| compound | case | theory | remark | result |
|---|---|---|---|---|
| reaction Ru(acac)* → Ru* + acac* on Ru(0001) | acac: acetylacetonate | r2SCAN+rVV10//rev-vdW-DF2 | this method puts whole depositions too far uphill | reaction energy relative to isolated adsorbed species, without coadsorbate interactions -0.29 eV |
| the reaction AlH2(N(CH3)2)* → AlH2* + N(CH3)2* on W(110) | - | rev-vdW-DF2 | this method puts whole depositions too far uphill | reaction energy relative to isolated adsorbed species, without coadsorbate interactions 0.01 eV |
| the reaction CHNH* → CH* + NH* on Mo/N-terminated β-Mo2N(001) | - | optB88-vdW//rev-vdW-DF2 | not checked against measurements | reaction energy relative to isolated adsorbed species, without coadsorbate interactions -0.85 eV |
| the reaction CCN* → CN* + C* on Ir(111) | - | optB88-vdW//rev-vdW-DF2 | not checked against measurements | reaction energy relative to isolated adsorbed species, without coadsorbate interactions 0.25 eV |
| scission of a ring bond in cyclo[C(CH2CH3)(O)CHCHCHCH]*, yielding CH3CH2C(O)CHCHCHCH*, on Mo(110) | - | r2SCAN+rVV10//rev-vdW-DF2 | not checked against measurements | reaction energy relative to isolated adsorbed species, without coadsorbate interactions -0.57 eV |
| elementary step cyclo[CH2CH2CH2CH2CH2CH]* → cyclo[CH2CH2CH2CH2CHCH]* + H* over Si-terminated MoSi2(112) (tetragonal phase) | - | RPBE//rev-vdW-DF2 | not checked against measurements | reaction energy relative to isolated adsorbed species, without coadsorbate interactions 0.36 eV |
| hydroxylated monoclinic HfO2(-111) surface with 2.3 terminal and 2.3 bridging OH groups per nm² | reaction O-H* + SiMe3(NMe2) → O-SiMe3* + HNMe2 (SiMe3(NMe2) = (dimethylamino)trimethylsilane), 1.31 nm² surface unit cell | rev-vdW-DF2//r2SCAN+rVV10 | not checked against measurements; the reference surface relaxed to a lower form | reaction energy from the separated reactants to the adsorbed products -1.22 eV; overall energy change of reaction from isolated reactants to isolated products -0.94 eV; by-product desorption energy 0.29 eV |
| Ti(0001) whose terrace holds 0.8 Cl atoms per nm² | etch step *TiCl + *Cl → TiCl2(g) (the Ti is an adatom, and takes Cl from the terrace), surface unit cell of 1.19 nm² | rev-vdW-DF2//r2SCAN+rVV10 | not checked against measurements; its electronic state is in doubt; r2SCAN+rVV10's magnetism here may be an artefact | reaction energy excluding product desorption 0.15 eV; energy change to the adsorbed product in its lowest-energy binding mode found -0.04 eV |
| bond scission of adsorbed CF3C(O)2CHC(CF3)O that gives CF2C(O)CHC(CF3)(O)O* and F* on copper (111) | - | optB88-vdW//rev-vdW-DF2 | not checked against measurements | reaction energy relative to isolated adsorbed species, without coadsorbate interactions 0.64 eV |
| CH3NCH2_ad → CH3NCH_ad + H_ad on Al-terminated γ-TiAl (110) | - | rev-vdW-DF2 | not checked against measurements | reaction energy relative to isolated adsorbed species, without coadsorbate interactions -0.46 eV |
| bare TiN(100) surface | reaction iPrOH → C3H7O* + H* (by C-H scission, with the H going to the surface's N; iPrOH = isopropanol), 1.16 nm² surface unit cell | RPBE//r2SCAN+rVV10 | not checked against measurements; its electronic state is in doubt | reaction energy from the separated reactants to the adsorbed products 1.35 eV |
| non-crystalline SiO2 with 4.1 surface OH groups per square nanometer | reaction BuNH2 → C4H10N* + H* (by N-H scission, opening one of the surface's Si-O bonds; BuNH2 = butylamine), 1.45 nm² surface unit cell | optB88-vdW//r2SCAN+rVV10 | not checked against measurements; one patch of a glass that a learned potential made; the slab has a lower form | reaction energy from the separated reactants to the adsorbed products -0.65 eV |
| Si(100) (2×1) reconstructed surface with every dimer atom capped by one H | reaction Hf(NEtMe)4 → Hf(NEtMe)3* + NEtMe* (opening one of the surface's Si-Si bonds; Hf(NEtMe)4 = tetrakis(ethylmethylamido)hafnium), 1.18 nm² surface unit cell | optB88-vdW//r2SCAN+rVV10 | not checked against measurements | adsorbed-product state energy with respect to the isolated reactants (with annealing of the surface) -0.57 eV |
| the reaction ring-C5* → CCCCC* on Rh(111) | ring-C5: a ring of bare carbon atoms | optB88-vdW//rev-vdW-DF2 | not checked against measurements | reaction energy relative to isolated adsorbed species, without coadsorbate interactions -1.70 eV |
| amorphous Si3N4 with 4.3 NH2 and 4.3 NH per nm² | reaction [C4H11N]* + HfCl4 → [C4H11N]·HfCl4* at a full inhibitor layer of butylamine (bound by BuNH2 → C4H11N*; 1.7 per nm²), 1.16 nm² cell | optB88-vdW//r2SCAN+rVV10 | not checked against measurements; its edge-sharing tetrahedra may be unusually reactive; one patch of a glass that a learned potential made; the reference layer relaxed to a lower form; the slab has a lower form | reaction energy from the separated reactants to the adsorbed products -1.62 eV |
| AlN(0001) with 3/4 ML NH2 and 1/4 ML NH3 on the top-layer Al atoms | reaction N-H* + Hf(NMe2)4 → N-Hf(NMe2)3* + HNMe2 (Hf(NMe2)4 = tetrakis(dimethylamido)hafnium), 1.00 nm² surface unit cell | HSE06-D3(BJ)//r2SCAN+rVV10 | not checked against measurements; includes a surface proton's move; the gaseous product is hardly bound there; the polar slab has an unscreened field | reaction energy from the separated reactants to the adsorbed products -0.10 eV |
| Al(CH3CH(CH2)CH3)I* → AlI* + CH3CH(CH2)CH3* on the Al/Sc-terminated Al3Sc(111) surface | - | rev-vdW-DF2 | this method puts whole depositions too far uphill | reaction energy relative to isolated adsorbed species, without coadsorbate interactions 0.46 eV |
| reaction NH* + O* → OH* + N* on N-terminated ε-TaN(10-11) | - | r2SCAN+rVV10//rev-vdW-DF2 | not checked against measurements | reaction energy relative to isolated adsorbed species, without coadsorbate interactions 1.11 eV |
| the reaction CH3NCH* → CH3NC* + H* on Ru/Si-terminated CsCl-type RuSi(110) | - | r2SCAN+rVV10//rev-vdW-DF2 | not checked against measurements | reaction energy relative to isolated adsorbed species, without coadsorbate interactions 0.11 eV |
| reaction Al(N(CH3)2)(Cp)* → Al(Cp)* + N(CH3)2* on Al-terminated θ-CuAl2(001) | - | rev-vdW-DF2 | this method puts whole depositions too far uphill | reaction energy relative to isolated adsorbed species, without coadsorbate interactions 0.51 eV |
| the reaction SiH3N(CH3)2* → SiH2N(CH3)2* + H* on Si/Ti-terminated C54-TiSi2(131) (axes a < b < c) | - | RPBE//rev-vdW-DF2 | not checked against measurements | reaction energy relative to isolated adsorbed species, without coadsorbate interactions -0.65 eV |
| the reaction C6H6* → cyclo[CCHCHCHCHCH]* + H* on Ni(111) | - | optB88-vdW//rev-vdW-DF2 | not checked against measurements | reaction energy relative to isolated adsorbed species, without coadsorbate interactions 0.80 eV |
| reaction AlCpCl* → Al(Cp)* + Cl* on Al-terminated Al3Ta(110) | - | RPBE//rev-vdW-DF2 | this method puts whole depositions too far uphill | reaction energy relative to isolated adsorbed species, without coadsorbate interactions 0.33 eV |
| cyclo[CH2CH2CH2CH2CH]_ads → cyclo[CH2CH2CH2CHCH]_ads + H_ads at the Co/Si-terminated CoSi(100) surface | - | optB88-vdW//rev-vdW-DF2 | not checked against measurements | reaction energy relative to isolated adsorbed species, without coadsorbate interactions 0.03 eV |